Calculated properties

[RPBE//rev-vdW-DF2] SiI(CH3)3* dissociation to Si(CH3)3* + I* at the (110) surface of molybdenum: activation barrier from the adsorbed reactant = 0.30 eV, energy of the transition state relative to the gas-phase reactant = 0.17 eV
[HSE06 (relaxed in HSE06)] O interstitial in amorphous In-Ga-Zn-O (In:Ga:Zn = 1:3:6), site geometry at q = 0: peroxide, O(1)–Zn 1.96, 1.98 Å, O(2)–Zn 2.01, 2.07 Å, E_F = E_C, ½O2 reference (remark: a learned potential made the glass; not checked against measurements, and a related check on crystals missed; one site in one model; includes a lasting rearrangement of the glass): formation energy (charge 0) = 0.83 eV
[DD-r²SCAN] ordered Hf0.5Zr0.5O2 (space group Pc), hafnium-site cobalt, ordered phase of the alloy, minimum-energy defect configuration at each q (remark: the supercell may bias an open shell's anisotropy; not checked against measurements): lowest principal value of the elastic dipole (positive if it expands the crystal) (charge -2, Fermi level at the valence band top) = -0.8 eV, middle principal value of the elastic dipole (positive if it expands the crystal) (charge -2, Fermi level at the valence band top) = 5.7 eV, highest principal value of the elastic dipole (positive if it expands the crystal) (charge -2, Fermi level at the valence band top) = 6.9 eV
[r2SCAN] indium zinc oxide (amorphous, 1 In per 5 Zn), O atom (bonded to 1 In and 3 Zn; 3.17 Å from the defect) at interstitial H (charge -1; as H on metal; nearest metals Zn at 1.7 Å, Zn at 1.7 Å, In at 2.7 Å, In at 3.0 Å and Zn at 3.0 Å) (remark: not checked against measurements; a learned potential made the glass; usually not the lowest form at this charge; without the cell's charged background, about 0.2 eV higher per unit of positive charge; with the core hole its sign may differ): initial-state O 1s binding-energy shift (relative to its element's mean in the defect-free film) = 0.33 eV, initial-state O 1s binding-energy shift (relative to the same atom without the defect) = 0.13 eV
[HSE06] C (space group Fd-3m), Mo on C's site, net spin 0 μB at charge +2 and 1 μB at charge +1 (remark: such values missed their lab check): emission width at 0 K (electron capture at charge +2) = 0.18 eV
[rev-vdW-DF2] MoOBr3 adsorbed on Si-terminated Mo3Si(110) (remark: this method missed its lab check on binding energies; some starts fell apart, so it may be short-lived): harmonic free energy of adsorption at 10 Pa (200 °C) = -2.02 eV, harmonic free energy of adsorption at 10 Pa (300 °C) = -1.70 eV, harmonic free energy of adsorption at 10 Pa (400 °C) = -1.39 eV
[r²SCAN+rVV10] Ruddlesden-Popper Sr2TiO4 supercell (4 f.u.) in which Pb replaces 4 of the Sr atoms, lowest-energy configuration in the search, zero-stress geometry, symmetry P21/m (remark: not checked against measurements): mean bond length of Pb = 2.460 Å, shortest bond of Pb = 2.366 Å, effective coordination number of Pb = 4.8, largest displacement of Pb from its ideal site = 0.20 Å, mean bond length of Sr = 2.646 Å, shortest bond of Sr = 2.465 Å
[r²SCAN+rVV10] WCl6 adsorption complex on clean Ir(111), coverage 0.98 per nm², reacted: split into WCl5 (on Ir) and Cl (on Ir), 1 W-Cl bond opened (remark: this method missed its lab check; other products may be lower): reactive adsorption energy from the gas (negative if exothermic) = -4.22 eV